At the RPBE on rescaled r2SCAN geometries level, the point defect H_i in tungsten hemicarbide (W2C) (P-31m, no. 162) (under 1 bar of H2, if no compound forms) (remark: not checked against measurements) shows a log10 of the hydrogen solubility (atoms per host atom) at 100 °C of -12.9, a log10 of the hydrogen solubility (atoms per host atom) at 400 °C of -8.6 and a log10 of the hydrogen solubility (atoms per host atom) at 800 °C of -6.5.
At the PBEsol on rescaled r2SCAN geometries level, the point defect H_i in columbium (Nb) (Im-3m, no. 229) (under 1 bar of H2, if no compound forms) (remark: beyond the dilute limit, so only a formal value) shows a log10 of the hydrogen solubility (atoms per host atom) at 100 °C of 3.8, a log10 of the hydrogen solubility (atoms per host atom) at 400 °C of 0.8 and a log10 of the hydrogen solubility (atoms per host atom) at 800 °C of -0.5.
At the RPBE on rescaled r2SCAN geometries level, the point defect H_i in iridium (Ir) (Fm-3m, no. 225) (under 1 bar of H2, if no compound forms) shows a log10 of the hydrogen solubility (atoms per host atom) at 100 °C of -17.0, a log10 of the hydrogen solubility (atoms per host atom) at 400 °C of -10.7 and a log10 of the hydrogen solubility (atoms per host atom) at 800 °C of -7.6.
At the RPBE on rescaled r2SCAN geometries level, the H–vacancy complex in palladium (Pd) (Fm-3m, no. 225) (vacancies in equilibrium, under 1 bar of H2, if no compound forms) (remark: not checked against measurements; run without spin, though r2SCAN would give the crystal moments) shows a log10 of the hydrogen solubility (atoms per host atom) at 100 °C of -14.4, a log10 of the hydrogen solubility (atoms per host atom) at 400 °C of -9.1 and a log10 of the hydrogen solubility (atoms per host atom) at 800 °C of -6.6.
According to r²SCAN, the point defect H_i in dinickel silicide (Ni2Si) (Pnma, no. 62) (under 1 bar of H2, if no compound forms) (remark: not checked against measurements) has a log10 of the hydrogen solubility (atoms per host atom) at 100 °C of -16.5, a log10 of the hydrogen solubility (atoms per host atom) at 400 °C of -10.7 and a log10 of the hydrogen solubility (atoms per host atom) at 800 °C of -8.0.
According to PBEsol on rescaled r2SCAN geometries, the H–vacancy complex in metallic silver (Ag) (Fm-3m, no. 225) (vacancies in equilibrium, under 1 bar of H2, if no compound forms) (remark: not checked against measurements) has a log10 of the hydrogen solubility (atoms per host atom) at 100 °C of -17.5, a log10 of the hydrogen solubility (atoms per host atom) at 400 °C of -10.6 and a log10 of the hydrogen solubility (atoms per host atom) at 800 °C of -7.4.
According to r2SCAN on rescaled RPBE geometries, the H–vacancy complex in elemental iron (Fe) (Im-3m, no. 229) (ferromagnetic, vacancies in equilibrium, under 1 bar of H2, if no compound forms) (remark: not checked against measurements; this functional tends to overestimate metals' moments) has a log10 of the hydrogen solubility (atoms per host atom) at 100 °C of -24.5, a log10 of the hydrogen solubility (atoms per host atom) at 400 °C of -14.6 and a log10 of the hydrogen solubility (atoms per host atom) at 800 °C of -10.0.
At the RPBE on rescaled r2SCAN geometries level, the point defect H_i in dititanium nitride (Ti2N) (P4_2/mnm, no. 136) (under 1 bar of H2, if no compound forms) (remark: not checked against measurements; beyond the dilute limit, so only a formal value) shows a log10 of the hydrogen solubility (atoms per host atom) at 100 °C of -0.1 and a log10 of the hydrogen solubility (atoms per host atom) at 400 °C of -1.7.
At the RPBE on rescaled r2SCAN geometries level, interstitial H in Ta2AlC (P63/mmc) (under 1 bar of H2, if no compound forms) (remark: not checked against measurements) shows a log10 of the hydrogen solubility (atoms per host atom) at 100 °C of -10.6, a log10 of the hydrogen solubility (atoms per host atom) at 400 °C of -7.5 and a log10 of the hydrogen solubility (atoms per host atom) at 800 °C of -5.9.
At the PBEsol on rescaled r2SCAN geometries level, the point defect H_i in ScAl (Pm-3m, no. 221) (under 1 bar of H2, if no compound forms) (remark: not checked against measurements) shows a log10 of the hydrogen solubility (atoms per host atom) at 100 °C of -3.8, a log10 of the hydrogen solubility (atoms per host atom) at 400 °C of -3.5 and a log10 of the hydrogen solubility (atoms per host atom) at 800 °C of -3.3.
According to PBEsol on rescaled r2SCAN geometries, interstitial H in TaB2 (P6/mmm) (under 1 bar of H2, if no compound forms) (remark: not checked against measurements; the real crystal is probably full of vacancies, unlike this ideal one) has a log10 of the hydrogen solubility (atoms per host atom) at 100 °C of -36.8, a log10 of the hydrogen solubility (atoms per host atom) at 400 °C of -22.0 and a log10 of the hydrogen solubility (atoms per host atom) at 800 °C of -15.1.
According to RPBE on rescaled r2SCAN geometries, the point defect H_i in nickel monoaluminide (NiAl) (Pm-3m, no. 221) (under 1 bar of H2, if no compound forms) (remark: not checked against measurements) has a log10 of the hydrogen solubility (atoms per host atom) at 100 °C of -14.6, a log10 of the hydrogen solubility (atoms per host atom) at 400 °C of -9.5 and a log10 of the hydrogen solubility (atoms per host atom) at 800 °C of -7.1.
According to RPBE on rescaled r2SCAN geometries, the point defect H_i in gold (Au) (Fm-3m, no. 225) (under 1 bar of H2, if no compound forms) has a log10 of the hydrogen solubility (atoms per host atom) at 100 °C of -16.2, a log10 of the hydrogen solubility (atoms per host atom) at 400 °C of -10.1 and a log10 of the hydrogen solubility (atoms per host atom) at 800 °C of -7.1.
According to r2SCAN+rVV10 on rescaled r2SCAN geometries, interstitial H in Ti (P63/mmc) (under 1 bar of H2, if no compound forms) (remark: beyond the dilute limit, so only a formal value) has a log10 of the hydrogen solubility (atoms per host atom) at 100 °C of 4.3, a log10 of the hydrogen solubility (atoms per host atom) at 400 °C of 0.9 and a log10 of the hydrogen solubility (atoms per host atom) at 800 °C of -0.6.
At the PBEsol on rescaled r2SCAN geometries level, interstitial H in MoC (P-6m2) (under 1 bar of H2, if no compound forms) (remark: not checked against measurements) shows a log10 of the hydrogen solubility (atoms per host atom) at 100 °C of -11.3, a log10 of the hydrogen solubility (atoms per host atom) at 400 °C of -7.9 and a log10 of the hydrogen solubility (atoms per host atom) at 800 °C of -6.4.
According to RPBE on rescaled r2SCAN geometries, the point defect H_i in molybdenum (Mo) (Im-3m, no. 229) (under 1 bar of H2, if no compound forms) has a log10 of the hydrogen solubility (atoms per host atom) at 100 °C of -13.4, a log10 of the hydrogen solubility (atoms per host atom) at 400 °C of -8.7 and a log10 of the hydrogen solubility (atoms per host atom) at 800 °C of -6.6.